{"compound": "ordered Mg0.5Cd0.5Te", "space_group": "P-4m2, tetragonal", "system": "at 1.5 GPa", "method": "GLLB-SC", "computed bandgap energy [eV]": 2.7}